First-principles data

NaGaGeSe₄ (I-4) by r²SCAN+rVV10 -> formation energy -0.70 eV/atom